crystal & space group & system & method & remark & surface energy [J/m2] \\
\hline
MgCu2GeSe4 & I-42m, tetragonal & (100) surface plane, slab thickness = 8.6 Å & BEEF-vdW & doubtful: it includes the strain energy of another functional's geometry & 0.76 \\
MgNi2Si2 & I4/mmm, tetragonal & (100) surface plane, slab thickness = 5.7 Å & HSE & doubtful: it includes the strain energy of another functional's geometry & 1.42 \\
HgZnTe2 & Pmn21, orthorhombic & (100) surface plane, slab thickness = 6.6 Å & GGA-PBEsol & - & 0.25 \\
AuCuSn2 & R-3, rhombohedral & (11-20) surface plane, slab thickness = 7.3 Å & r²SCAN+SOC & doubtful: it includes the strain energy of another functional's geometry & 0.76 \\
FeCo2Pt3Ni2 & P4mm & (110) surface, 7.6 Å film & EAM (force field) & - & 2.37 \\
BaAg2GaGe & P4/nmm, tetragonal & (100) surface plane, slab thickness = 4.5 Å & r²SCAN+SOC & doubtful: it includes the strain energy of another functional's geometry & 0.74 \\
BeAg2SnTe4 & I-42m, tetragonal & (100) surface plane, slab thickness = 9.1 Å & PET-MAD-S 1.6 (machine-learned potential) & - & 0.54 \\
RuRhNi2 & I-4m2, tetragonal & (100) surface plane, slab thickness = 5.4 Å & GGA-PBEsol & - & 2.97 \\